{"compound": "ordered W0.5Mo0.5Si2", "space_group": "Cmme", "system": "(110) face, 7.8-Å-thick slab", "method": "DFT-PBEsol", "average nearest-neighbor distance ⟨dNN⟩ [Å]": 2.462, "z_max − z_min of the slab's atomic positions [Å]": 7.289, "shortest interatomic distance [Å]": 2.358}